First-principles data

When monoclinic Sn3HfSSe7 (space group Cm) (+1% axial strain in the [010] direction) is calculated with optB88-vdW, the E_strained − E_unstrained is 0.811 meV/atom and the tension-positive uniaxial stress is 0.947 GPa.
We ran CHGNet 0.3.0 (machine-learned potential) on orthorhombic TiHf2VO8 (space group C222) (+1% (100) biaxial strain) and found that its E_strained − E_unstrained is 1.116 meV/atom and its average in-plane stress (σxx + σyy)/2 (tensile > 0) is 1.407 GPa.
We ran PBEsol on phi-AgIn2 (uniaxially strained by +1.5% along [001], zero transverse strain) (remark: doubtful: the k-mesh, or the interpolation on it, may be too coarse) and found that its E_strained − E_unstrained is 0.796 meV/atom and its tension-positive uniaxial stress is 1.437 GPa.
When tetragonal UCu2Si2 (space group P4/nmm) (+3% biaxial strain in (100), no Poisson relaxation) is calculated with SevenNet-l3i5 (machine-learned potential), the E_strained − E_unstrained is 24.09 meV/atom and the average in-plane stress (σxx + σyy)/2 (tensile > 0) is 7.604 GPa.
When C4H9PO4S (space group Pc) (+2% uniaxial strain along [001]) is calculated with MACE-MPA-0+D3(BJ) (machine-learned potential), the E_strained − E_unstrained is 0.190 meV/atom and the tension-positive uniaxial stress is 0.286 GPa.
We ran MACE-MPA-0 (machine-learned potential) on Ir7RhNi2 (space group P3m1) (-3% uniaxial strain along [0001]) and found that its E_strained − E_unstrained is 13.80 meV/atom and its tension-positive uniaxial stress is -10.84 GPa.
We ran PBEsol on monoclinic TiSnPt2S8 (space group C2/m) (uniaxially strained by +1.6% along [001], zero transverse strain) and found that its E_strained − E_unstrained is 1.147 meV/atom and its tension-positive uniaxial stress is 1.258 GPa.
When rhombohedral TcCuF6 (space group R-3) (-1.5% (0001) biaxial strain) is calculated with SevenNet-0 (machine-learned potential), the E_strained − E_unstrained is 0.358 meV/atom and the average in-plane stress (σxx + σyy)/2 (tensile > 0) is -0.230 GPa.
We ran HSE06 on orthorhombic Ta6W5Nb (space group Immm) (-1.5% (001) biaxial strain) (remark: doubtful) and found that its E_strained − E_unstrained is 7.886 meV/atom.
When tetragonal Na3GaI4 (space group I4/mmm) (+3% axial strain in the [110] direction) is calculated with PBEsol, the E_strained − E_unstrained is 1.595 meV/atom and the tension-positive uniaxial stress is 0.544 GPa.
We ran PBEsol on monoclinic ordered Sr0.5Ca0.5PdAl2Si (space group C2) (-2.4% (100) biaxial strain) (remark: doubtful) and found that its E_strained − E_unstrained is 10.85 meV/atom.
When monoclinic MoPt2Se5Te (space group Cm) (+0.75% axial strain in the [010] direction) is calculated with optPBE-vdW, the E_strained − E_unstrained is 0.379 meV/atom and the tension-positive uniaxial stress is 0.694 GPa.
When Ni5Si (space group Cmmm) (+1.6% biaxial strain in the (001) plane) is calculated with PET-OMat-S (machine-learned potential), the E_strained − E_unstrained is 3.628 meV/atom and the average in-plane stress (σxx + σyy)/2 (tensile > 0) is 3.222 GPa.
We ran EAM (force field) on tetragonal WPd3Cu2 (space group P4/mmm) (-1% (001) biaxial strain) and found that its E_strained − E_unstrained is 1.037 meV/atom and its average in-plane stress (σxx + σyy)/2 (tensile > 0) is -1.202 GPa.
We ran PET-MAD-S 1.6 (machine-learned potential) on trigonal MgCd3Zn2S6 (space group P3m1) (-1% (11-20) biaxial strain) and found that its E_strained − E_unstrained is 1.255 meV/atom and its average in-plane stress (σxx + σyy)/2 (tensile > 0) is -0.887 GPa.
When orthorhombic SrLaCuS3 (space group Cmcm) (+0.8% axial strain in the [010] direction) is calculated with PBEsol, the E_strained − E_unstrained is 0.193 meV/atom and the tension-positive uniaxial stress is 0.405 GPa.